| Compound | Case | Method | Remark | Activation barrier from the adsorbed reactant [eV] |
|---|---|---|---|---|
| reaction Ru(EtCp)2* → Ru(EtCp)* + (EtCp)* on Ru(0001) precovered with 7.5 NH per nm² | surface cell area 1.59 nm² | RPBE//rev-vdW-DF2 | a lower path, on which other bonds change too, may exist; the path may rise further; only an estimate, as no saddle converged; the reactant is unbound in this method, so this means little | 3.46 |
| dissociation of adsorbed MoOF into adsorbed MoF and O on Mo(111) | - | r²SCAN+rVV10//rev-vdW-DF2 | the same calculation in rev-vdW-DF2 missed its lab check | 0.88 |